Calculated properties

the Ia-3 phase of In₂O₃ in which molybdenum substitutes for 6.25% of the indium atoms (1.9×10²¹ dopants per cm³) (periodic supercell, dopant charge state q = 0, site next to 6 O, undoped r2SCAN cell parameters, site point group -3, SOC not included) was studied in HSE06 on r2SCAN geometries (remark: not checked against measurements; another form is close in energy, and other methods may prefer it), where its theoretical gap between the doped cell's filled and empty bands (at the sampled k-points) equals 0.320 eV.